Computed values

[r2SCAN ΔSCF on r2SCAN+rVV10 geometries] a-SiO2 functionalized with OH at 4.1 groups/nm², C atom (in a molecule with no bond to the surface; bonded to 3 H and C) of intact adsorbed HNEtMe, adsorption density 0.69 nm⁻² (remark: not checked against measurements; one small patch, and a learned potential made the glass; the surface is metastable, as it has a lower form; at best metastable, as a reacted form is lower): core-level C 1s binding-energy shift (relative to C bonded to 3 H and C in gaseous HNEtMe) = -0.45 eV, initial-state part of the C 1s shift (relative to C bonded to 3 H and C in gaseous HNEtMe) = 0.52 eV, final-state (screening) part of the C 1s shift (relative to C bonded to 3 H and C in gaseous HNEtMe) = -0.97 eV
[HSE06 on r2SCAN geometries] a-In-Ga-O (cation ratio In:Ga = 1:1), O atom (bonded to 2 In and 1 Ga; 2.87 Å from the defect) at an O vacancy (charge +2; the missing O was bonded to 2 In and 1 Ga; nearest metals In at 2.3 Å, In at 2.4 Å, Ga at 3.3 Å, In at 3.4 Å and In at 3.6 Å) (remark: such values missed their lab check; a learned potential made the glass): NQCC C_Q for ¹⁷O = 6.76 MHz
[DFT-PBEsol] P21/c monoclinic Hf0.5Zr0.5O2 in which Se occupies 3.12% of the anion sites, relaxed lattice parameters and positions (zero stress), one Hf16Zr16O62Se2 SQS, no configurational averaging (remark: not checked against measurements): ΔE relative to the polar Pca2_1 phase = -67.1 meV per formula unit
[optB88-vdW//rev-vdW-DF2] the reaction MoCl4* → MoCl3* + Cl* on Mo(321) precovered with 7.2 Cl per nm², 1.11 nm² cell (remark: the same calculation in rev-vdW-DF2 missed its lab check on clean surfaces' barriers; the layer rearranges into a higher form than its reference, and a lower one may exist; an adsorbed state may be short-lived; it may split as it lands; the saddle has no imaginary mode on a rigid slab; the saddle is mainly another motion than the bond's breaking): activation energy from the adsorbed reactant = 0.00 eV
[PBE0-D3(BJ)/SMD//B3LYP-D4] aqueous cleavage of the Si-O bond of Si(OH)3-OPO(OH)2 (a cluster model of phosphosilicate glass) by HF with HCl, explicit solvation by 3 extra waters, 1 molar etchant in preassociated form, associative channel (remark: this method missed its lab check; the change with temperature is unreliable): base-10 logarithm of the per-bond Eyring rate in s⁻¹ at 80 °C and a pre-associated etchant concentration of 1 mol L⁻¹ = 5.7
[DD-RSH-CAM] rhombohedral LN in R3c, Bi substituting for Nb (remark: the carriers may be the host's own; a charge may not be stable): maximum stable charge state, q_max = 4 e
[DFT-HSE06] 4H-silicon carbide in P63mc, C antisite on the Si site next to S substituting for C, 4H polytype, charge +1, spin 1/2, on the hexagonal site of C and the quasi-cubic site of Si, about Cs symmetry, nucleus: Si with 4 C at 1.87 to 1.95 Å, 3.06 Å from the atom with the most spin, mean of 2 alike (remark: the isotropic part lacks core polarization): ²⁹Si isotropic hyperfine coupling constant = -19.1 MHz, anisotropic ²⁹Si hyperfine constant b (A∥ = a + 2b) = -1.77 MHz
[harmonic transition-state theory on optB88-vdW//rev-vdW-DF2] reaction Ir(EtCp)(chd)* → Ir(EtCp)* + chd* on Ir(111) precovered with 3.7 NH per nm², 1.61 nm² cell, chd: 1,3-cyclohexadiene (remark: the same calculation in rev-vdW-DF2 missed its lab check on clean surfaces' barriers; the layer has a lower arrangement that the search missed; the search may have missed a lower arrangement of the layer; DFT didn't follow the whole path; may be too fast, as any rise to the separated fragments isn't counted): log10(k_f/s⁻¹) at 200 °C = -1.5, log10(k_f/s⁻¹) at 300 °C = 1.2, log10(k_f/s⁻¹) at 400 °C = 3.1, log10 of the reactive sticking coefficient at 300 °C, neglecting site blocking by the layer = -7.1